* Co4Ni16OsPt19 in I4/m, No. 87, (121)-oriented surface, slab: large: DFT-r2SCAN N adsorption energy (r2SCAN) -0.90 eV, O adsorption energy (r2SCAN) -0.26 eV, r²SCAN adsorption energy difference ΔE_N* − ΔE_O* -0.65 eV
* CoNi2OsIr2Pt4 in P4/mmm, (001) surface, slab: large: DFT-r2SCAN N adsorption energy (r2SCAN) -0.83 eV